Calculated properties

One impact of a neutral 25 eV Ar atom on Si0.5Ge0.5(100)-(2×1), with one H on each dimer atom (incident along the normal, aimed at a point 0.1 Å from the highest Si atom, on a line that passes 0.50 Å from H 1.4 Å above the top and 0.10 Å from Si at the top, slab at 0 K, at the moment of the greatest force on the projectile) was studied in RPBE on r2SCAN geometries (remark: not checked against measurements; one trajectory, not a mean), where its potential energy relative to the slab at rest and the projectile at infinity equals 11.89 eV.
Within PBEsol on r2SCAN geometries, one impact of a neutral 50 eV Ar atom on rearranged form of amorphous SiO2 with F (incident along the normal, on a line that passes 0.81 Å from F at the top and 1.47 Å from Si 1.3 Å below the top, slab at 0 K, at the moment of the greatest force on the projectile) (remark: not checked against measurements; one trajectory, not a mean; a learned potential made the glass) is found to have a potential energy relative to the slab at rest and the projectile at infinity of 13.34 eV.
Within PBEsol on r2SCAN geometries, one impact of a neutral 25 eV Kr atom on clean W(110) surface (incident perpendicular to a 0 K slab, targeted 0.1 Å from the uppermost W atom, undeflected path passing 0.10 Å from a top W atom and 1.48 Å from one 2.1 Å below the top, at the instant of peak force on the projectile) (remark: not checked against measurements; one trajectory, not a mean) is found to have a potential energy relative to the slab at rest and the projectile at infinity of 17.68 eV.
One impact of a neutral 25 eV H atom on bare amorphous InGaZnO4 (incident along the normal, aimed at a point 0.1 Å from the highest In atom, on a line that passes 1.69 Å from O at the top and 0.10 Å from In 1.2 Å below the top, slab at 0 K, at the moment of the greatest force on the projectile) was studied in RPBE on r2SCAN geometries (remark: not checked against measurements; the pseudopotentials make the closest collision's repulsion too high; one trajectory, not a mean; a learned potential made the glass), where its potential energy relative to the slab at rest and the projectile at infinity equals 24.79 eV.
One impact of a neutral 25 eV Ar atom on Si(100)-(2×1), with one H on each dimer atom, after adding 5.1 HF per nm² (along the surface normal, aiming point 0.1 Å from the uppermost Si atom, trajectory missing H 1.0 Å above the top by 1.17 Å and H 0.5 Å above the top by 1.29 Å, 0 K slab, at the instant of maximum force on the projectile) was studied in RPBE on r2SCAN geometries (remark: not checked against measurements; one trajectory, not a mean), where its potential energy relative to the slab at rest and the projectile at infinity equals 12.32 eV.
Within RPBE on r2SCAN geometries, one impact of a neutral 50 eV Ar atom on bare Al(100) (incident along the normal, aimed at a point 0.1 Å from the highest Al atom, on a line that passes 0.10 Å from Al at the top and 1.90 Å from Al 2.1 Å below the top, slab at 0 K, at the moment of the greatest force on the projectile) (remark: not checked against measurements; one trajectory, not a mean) is found to have a potential energy relative to the slab at rest and the projectile at infinity of 21.63 eV.
Within PBEsol on r2SCAN geometries, one impact of a neutral 25 eV Ar atom on bare amorphous Al2O3 (incident along the normal, on a line that passes 0.79 Å from O 0.6 Å below the top and 0.88 Å from Al 1.2 Å below the top, slab at 0 K, at the moment of the greatest force on the projectile) (remark: not checked against measurements; one trajectory, not a mean; a learned potential made the glass) is found to have a potential energy relative to the slab at rest and the projectile at infinity of 13.12 eV.
One impact of a neutral 35 eV Ar atom on bare TiN(100) slab (incident along the normal, aimed at a point 0.1 Å from the highest Ti atom, on a line that passes 0.10 Å from Ti 0.2 Å below the top and 0.10 Å from N 2.2 Å below the top, slab at 0 K, at the moment of the greatest force on the projectile) was studied in DFT (r2SCAN) (remark: not checked against measurements; one trajectory, not a mean), where its potential energy relative to the slab at rest and the projectile at infinity equals 21.49 eV.
One impact of a neutral 25 eV Ar atom on initially bare monoclinic HfO2(-111), after adding 10.7 HF per nm² (along the surface normal, aiming point 0.1 Å from the uppermost Hf atom, trajectory missing F 1.5 Å above the top by 1.08 Å and F 0.9 Å above the top by 1.79 Å, 0 K slab, at the instant of maximum force on the projectile) was studied in HSE06 on r2SCAN geometries (remark: not checked against measurements; one trajectory, not a mean), where its potential energy relative to the slab at rest and the projectile at infinity equals 11.65 eV.
Within PBEsol on r2SCAN geometries, one impact of a neutral 25 eV Ar atom on β-Si3N4 (0001) with 6.0 NH2 and 6.0 NH per square nanometre, in which 4.0 NH2 per square nanometre have been exchanged for F (normal incidence, impact line 1.43 Å from a F atom 0.2 Å below the top and 1.64 Å from a H atom 0.8 Å below the top, slab at 0 K, at peak force on the projectile) (remark: not checked against measurements; one trajectory, not a mean) is found to have a potential energy relative to the slab at rest and the projectile at infinity of 10.82 eV.